With r2SCAN with hybrid band edges, we obtain for the 4H-SiC/a-Y0.6Si0.4O1.7 interface (remark: a learned potential made the glass; this method failed a lab check: barrier for electrons) a conduction band discontinuity (Y0.6Si0.4O1.7 minus 4H-SiC) of 1.328 eV.